First-principles data

When a (110) slab of Pt-Al compound PtAl (thickness of about 13 Å, with substitution of the outermost Al by Ga) is calculated with PBEsol, the E_vac − EF is 4.80 eV.
We ran TPSS on Nb substituting for W in WMo3N4 in P-3m1 (1 in 4) (remark: doubtful: it includes the strain energy of another functional's geometry) and found that its substitutional energy is -1.66 eV.